DFT results

When the (S<sub>N</sub>–Be<sub>Ga</sub>) defect complex in gallium nitride GaN (defect charge 0, Cs point symmetry) is calculated with RPBE at r2SCAN's lattice, the mean separation of the defect's beryllium atom from 3 neighbouring nitrogen atoms is 1.743 Å.